Computed values

Formula, System, Theory, Remark, Result
fcc rhodium (111) junction containing 12.4 fluorine atoms per square nanometre at the interface, "layers from bottom to top, close-packed rows in parallel, the two leads related by a twin", DFT-r2SCAN, an idealized interface, mean net atomic charge of interlayer F (Bader analysis) -0.62 e; shortest F-Rh contact 1.98 angstrom
bcc Mo(110) / 7.2 F atoms per nm² / hcp Ru(0001) junction, "stack given from the bottom upwards, 14:15 matched surface cells, coherency strain up to 1.4%, azimuthal misorientation 11° between successive crystals' close-packed rows", DFT-r2SCAN, an idealized interface, mean net atomic charge of interlayer F (Bader analysis) -0.71 e; shortest F-Mo contact 2.04 angstrom; shortest F-Ru contact 2.08 angstrom
interlayer of fluorine (11.4 atoms/nm²) sandwiched between Si-terminated (111) surfaces of fluorite-structure CoSi₂, "stacking from bottom to top, close-packed rows parallel, leads aligned", DFT-r2SCAN, an idealized interface; a lower structure may exist, mean net atomic charge of interlayer F (Bader analysis) -0.87 e; shortest F-Si contact 1.59 angstrom; shortest F-Co contact 3.19 angstrom
the hcp Ru(0001) / 7 F atoms per nm² / hcp Ru(0001) junction, "listed from the bottom up, close-packed rows parallel", DFT-r2SCAN, an idealized interface, mean net atomic charge of interlayer F (Bader analysis) -0.67 e; shortest F-Ru contact 2.04 angstrom